{"formula": "HfSc2Cu3Al6", "sg": "C2/m", "xc": "r²SCAN+SOC", "E_form [eV per atom]": -0.4}
{"formula": "monoclinic SrCa₃Cd₂O₆", "sg": "C2", "xc": "MACE-MPA-0+D3(BJ) (machine-learned potential)", "E_form [eV per atom]": -2.5}